Within r²SCAN, the 90-degree Shockley partial in ZnS [F-43m] (Burgers vector 1/6⟨112⟩, line along ⟨110⟩, glide plane (111), core structure: glide set, unreconstructed, dipole array with cores 18 Å apart) (remark: the same calculation in HSE06 missed its lab check) is found to have a highest occupied level relative to the bulk VBM, over both cores (bulk band gap 2.71 eV) of 1.62 eV and a LUMO energy above the bulk valence-band edge, both cores considered, with a bulk bandgap of 2.71 eV of 2.12 eV.
Within PBEsol ΔSCF on r2SCAN+rVV10 geometries, a surface W atom (bonded to 10 W, and to 2 C of the adsorbate; 0.1 Å above the adsorbate-free surface's top heavy atom; one of 3 alike) beside the adsorbed product of the step aniline → NHPh* + H* (aniline dissociates at a bond to H) on clean W(110) surface (areal coverage of 0.88 per square nanometer) (remark: its lab check passed, but had no case like this; the product may have lower forms) is found to have a W 4f7/2 BE (vs. EF, one-point calibration to experiment) of 31.18 eV and a W 4f7/2 core-level shift with respect to the substrate line of -0.21 eV.
AlMe3 adsorbed on fluorinated β-Ga2O3(010), with 2.9 terminal F and 8.7 bridging F per nm² (coverage 0.73 × 10¹⁴ cm⁻², molecular state) was studied in r2SCAN+rVV10 (remark: partly dissociated, with a bond stretched by over 18%; the surface is metastable, as it has a lower form; at best metastable, as a reacted form is lower in r2SCAN+rVV10), where its shortest C-Ga bond length between adsorbate and surface equals 2.01 Å, its shortest Al-F bond length between adsorbate and surface equals 1.74 Å, its largest change in Al-C bond length on adsorption equals 0.451 Å and its largest change in C-H bond length on adsorption equals 0.013 Å.
the gas-phase dissociation InH(NMe2)2⁺ → In(NMe2)2⁺ + H was studied in ωB97M-V//ωB97X-D3(BJ) (remark: not checked against measurements; a ground state's spin is unsure), where its dissociation energy at 0 K equals 2.25 eV.
Ge substituting for Si (Ge_Si) in VSi2 [P6222] was studied in r2SCAN + defect scattering theory (remark: not checked against measurements; only the initial slope, as a whole at.% may add far less), where its Δρ0,avg/c in the dilute limit equals 2.41 μΩ cm per at.%, its a-axis residual resistivity per atomic percent in the dilute limit equals 3.07 μΩ cm per at.% and its c-axis residual resistivity per atomic percent in the dilute limit equals 1.08 μΩ cm per at.%.
Within a collision-limit estimate on r2SCAN-D4//PBE0-D3(BJ) with Lindemann falloff, the gas-phase reaction SiI3CH3 → SiI2CH3 + I (remark: not checked against measurements) is found to have a log10 of an upper bound on the rate constant in s⁻¹ at 300 °C, in 100 Pa of N2 of -7.8.
Within r²SCAN, a Zn atom (bonded to 4 O; 3.81 Å from the defect) at an O vacancy holding one H (charge -1; as H on metal; the missing O was bonded to 2 In and 2 Zn; nearest metals Zn at 1.9 Å, In at 2.1 Å, In at 2.1 Å, Zn at 2.5 Å and In at 3.2 Å) in amorphous mixed oxide of indium, gallium and zinc in the atomic proportions 5:1:6 (remark: such values missed their lab check; a learned potential made the glass; it may ionize in a larger cell; metals trap two of the electrons, and in HSE06 such forms are almost never as stable as charge +1; the sign means little, as η is near 1) is found to have a ⁶⁷Zn NMR quadrupolar coupling parameter C_Q of -22.2 MHz and an asymmetry parameter of the nuclear quadrupole interaction of 1.
Within RPBE on r2SCAN geometries, Ir-site vacancy at the (110)-plane antiphase boundary of IrAl [Pm-3m] (1/2[1-11] shift, after a sideways translation away from the ideal geometry) (remark: not checked against measurements; the reference site may not be converged) is found to have a segregation energy at the site closest to the fault plane (negative = bound) of 0.510 eV.
t-ZrO2:Ni (P42/nmc) with 9.38% Ni on the cation sublattice and 4.69% charge-compensating V_O on the O sublattice (unstressed, disorder represented by a single Zr29Ni3O61 quasirandom cell) was studied in r2SCAN+rVV10, where its average Bader charge of Ni equals 1.30 e, its average Bader charge of Zr equals 2.69 e and its average Bader charge of O equals -1.34 e.
Within r2SCAN+rVV10, the reaction HI(g) → I(surface) + 1/2 H2(g) on I-covered NiAl(110) at a coverage of 8.7 I atoms/nm², starting from the clean surface (0.92 nm² slab cell) (remark: this method missed its lab check; a rebuilt layer, which a real surface needn't reach) is found to have a mean energy change of the reaction on going from zero to this coverage of -1.35 eV.
the gas-phase dissociative ionization e⁻ + TaH2F → TaHF⁺ + H + 2 e⁻ was studied in PBE0-D3(BJ)//ωB97X-D3(BJ) (remark: not checked against measurements), where its minimum energy thermochemically required for the reaction at 0 K equals 10.80 eV.
A Si self-interstitial (Si_i) in LuSi [Cmcm] was studied in RPBE + transition-state theory with r2SCAN vibrations (remark: the same calculation in r2SCAN missed its lab check on diffusion in compounds), where its log10 of the defect diffusion coefficient along the a axis in cm²/s at 300 °C equals -13.0.
A surface O atom (bonded to H and Hf, and to Hf of the adsorbate; level with the adsorbate-free surface's top heavy atom; one of 2 alike) beside intact adsorbed HfI4 on HfO2 (amorphous, 6.7 surface OH per nm²) (areal coverage of 0.84 per square nanometer) was studied in r2SCAN ΔSCF on r2SCAN+rVV10 geometries (remark: its lab check passed, but had no case like this; one small patch, and a learned potential made the glass), where its EB(O 1s) (adsorbate-free surface E_vac = 0, calibrated to one experimental line) equals 536.45 eV, its O 1s core-level shift with respect to the substrate line equals 2.10 eV, its initial-state term of ΔEB(O 1s) relative to the substrate line equals 1.22 eV and its O 1s XPS shift due to final-state effects, measured from the substrate's own peak equals 0.88 eV.
Within B2GP-PLYP-D3(BJ)//ωB97X-D3(BJ), the production of NSi2H6⁻ plus InCl2 by dissociative attachment of a free electron to vapor-phase InCl2(NSi2H6) (remark: not checked against measurements) is found to have a minimum energy thermochemically required for the reaction at 0 K of 0.39 eV.
the gas-phase dissociation RuCp⁺ → Ru⁺ + Cp was studied in ωB97M-V//ωB97X-D3(BJ) (remark: not checked against measurements; unsure, as CCSD(T) disagrees; an atom's spin-orbit lowering may be too small), where its dissociation energy at 0 K equals 4.47 eV.
Within HSE06, H_i near the interfaces of the HfO2/SiO2/Si(001) stack (depth 0.7 Å in Si at interface 1 (top (001) Si face against SiO2), bonded to 2 Si in charge state +1 and to 1 Si in charge state -1) (remark: one site in one model; this method missed its lab check; includes rebonding) is found to have a total mass-weighted displacement, +1/-1 of 5.5 amu^½ Å.
Within harmonic transition-state theory on rev-vdW-DF2, SiI3OC(CH3)(CHC(CH3)(O))* → acac* + SiI3* on the Si-terminated (011) surface of MnP-type RhSi (b < a < c) (acac: acetylacetonate) (remark: this method missed its lab check on barriers; a lower, chelated state may have been missed; only an estimate, as no saddle converged; a reactant or product has no intact minimum; further bonds break past the saddle) is found to have a log10(kf/s⁻¹) at 200 °C of 5.6, a log10(kf/s⁻¹) at 300 °C of 6.7 and a log10(kf/s⁻¹) at 400 °C of 7.6.
the gas-phase dissociation AuMe2(PMe3)⁺ → AuMe2 + PMe3⁺ was studied in ωB97M-V//ωB97X-D3(BJ) (remark: not checked against measurements), where its dissociation energy at 0 K equals 3.09 eV.
oxygen vacancy in amorphous indium–gallium–zinc oxide (In:Ga:Zn atomic ratio 1:3:6) (averaged over oxygen sites bound to 1 indium, 1 gallium and 2 zinc atoms) was studied in r²SCAN (remark: a learned potential made the glass; not checked against measurements), where its energy referenced to the average over O sites, charge +2 equals -0.06 eV.
a rearranged form of fluorinated wurtzite ZnO(10-10), with F, after adsorbing 4.5 HF per nm² (1.34 nm² cell) was studied in r2SCAN+rVV10 (remark: a rebuilt layer, which a real surface needn't reach), where its N_broken (back bonds, per cell) equals 14.
Within transition-state theory on r2SCAN+rVV10 (no better than guessing on published processes), the initial uptake of Mo(CO)6 after the inhibitor hexafluoroacetylacetone (enol) (100 Pa; a full layer wherever it stays) on bare W(110) versus amorphous Si3N4 with 4.3 NH2 and 4.3 NH per nm² (P_prec = 10 Pa) (remark: this method missed its lab check on sticking probabilities; first steps on ideal surfaces, not a film's selectivity; one patch of a glass that a learned potential made; the limits are for a further step that takes 1 s or no time; the slab has a lower form; this approach missed its lab check on selectivity; uptake on W(110) is rough) is found to have a lower bound on log10 of the ratio of uptake rates, W(110) to Si3N4, at 250 °C of 9.9, a lower bound on log10 of the ratio of uptake rates, W(110) to Si3N4, at 350 °C of 7.7, an upper estimate of log10 of the uptake rate on W(110) relative to Si3N4 at 250 °C of 12.4 and an upper estimate of log10 of the uptake rate on W(110) relative to Si3N4 at 350 °C of 10.1.
Within detailed balance with unit sticking on optB88-vdW//rev-vdW-DF2, MoF3/Mo(110) (remark: the same calculation in rev-vdW-DF2 missed its lab check on binding energies; some starts fell apart, so it may be short-lived) is found to have a log10 of the thermal desorption rate constant k_des in s⁻¹ at 200 °C of -26.3, a log10 of the thermal desorption rate constant k_des in s⁻¹ at 300 °C of -18.6 and a log10 of the thermal desorption rate constant k_des in s⁻¹ at 400 °C of -13.2.
Fe substituting for Ba (Fe_Ba) in rhombohedral BaTiO3 was studied in HSE06 (remark: less sure for a partly filled d or f shell; the carriers may be the host's own; a charge may not be stable; the host's gap is unsure; this method missed its lab check), where its (2-/0) transition level above the valence band equals 3.58 eV and its (2-/0) transition level below the conduction band equals 0.71 eV.
atomic N on free-standing single-layer WS2 (surface concentration 0.72E14 cm-2) was studied in rev-vdW-DF2//r2SCAN+rVV10 (remark: not checked against measurements; at best metastable, as a reacted form is lower in r2SCAN+rVV10), where its binding energy to the surface (negative if bound) equals -1.48 eV and its E_ads (vs. ½ N2) equals 3.68 eV.
Within RPBE//rev-vdW-DF2, RuO3(OH)* + H* → RuO3* + H2O* on Ru(0001) (remark: this method puts whole depositions too far uphill) is found to have a ΔEr (each adsorbed species calculated separately) of -0.41 eV.
the reaction of [NbO(OH)3(H2O)2] with H2O2 in water to give [NbO(O2)(OH)(H2O)3] and H2O (ligand, in any protonation state: peroxide) was studied in DLPNO-CCSD(T)/CBS//B3LYP-D4 plus ωB97M-V/SMD solvation with no outer waters (remark: not checked against measurements, and ωB97M-V/SMD's mean absolute error on binding constants is 8.1 log units), where its log K at 25 °C equals 5.6.
Mo in place of one Rh atom 3.7 Å below the Rh(100) surface was studied in r2SCAN+rVV10 on rescaled rev-vdW-DF2 geometries (remark: the same calculation in rev-vdW-DF2 missed its lab check on pure metals), where its formation energy of substitutional Mo on the Rh site (referenced to the elemental solids) equals -0.80 eV.
Within r2SCAN+rVV10, ZnO (wurtzite), Mg content 75% of cation sites (unstressed, disorder represented by a single Mg36Zn12O48 quasirandom cell) is found to have an average Z*_Born(Mg) for directions perpendicular to c of 1.83 e, an average Born effective charge of Mg along the c axis of 1.92 e, an average Z*_Born(Zn) for directions perpendicular to c of 1.93 e, an average Born effective charge of Zn along the c axis of 1.98 e, an average Z*_Born(O) for directions perpendicular to c of -1.86 e and an average Born effective charge of O along the c axis of -1.94 e.
SiH3F adsorbed at the Ru/Si-terminated (110) face of CsCl-type RuSi was studied in detailed balance with unit sticking on rev-vdW-DF2 (remark: this method missed its lab check on binding energies; some starts fell apart, so it may be short-lived), where its log10 of the thermal desorption rate constant k_des in s⁻¹ at 200 °C equals -0.9, its log10 of the thermal desorption rate constant k_des in s⁻¹ at 300 °C equals 2.1 and its log10 of the thermal desorption rate constant k_des in s⁻¹ at 400 °C equals 4.2.
Within r²SCAN, an O atom (bonded to 2 In, 1 Ga and 1 Zn; 2.87 Å from the defect) at an O vacancy holding two H (charge +2; as one H on metal and a hydroxyl; the missing O was bonded to 2 In and 1 Ga; nearest metals Ga at 1.9 Å, In at 2.0 Å, In at 2.3 Å, Ga at 3.3 Å and Zn at 3.6 Å) in a-InGaZnO4 (cooling rate 3 K/ps) (remark: such values missed their lab check; a learned potential made the glass) is found to have a ¹⁷O QCC (C_Q) of 2.55 MHz and an asymmetry parameter of the nuclear quadrupole interaction of 0.81.
Within PBE0-D3(BJ) on r2SCAN+rVV10 geometries, the reaction Hf-O + H2 → Hf-H + H-O of one molecule with one Hf-O bond in HfSiO4 with an amorphous structure (at one representative 2.07 Å Hf–O bond, attacked Hf coordinated by 6 O, leaving O by 1 Si and 2 Hf at 100° and 141° to that bond) (remark: not checked against measurements; a learned potential made the glass; the search is unsure in glasses with a metal) is found to have a pre-reactive complex energy relative to the separated reactants (free molecule and empty glass) of 0.14 eV.
Within HSE06, the Ge interstitial (Ge_i) in diamond cubic Si (spin magnetic moments of 1 and 0 μB in charge states +1 and 0, respectively, metastable in charge state +1) (remark: one charge is never the lowest (negative U); such values missed their lab check) is found to have a PL FWHM (0 K, electron capture, initial charge +1) of 0.13 eV.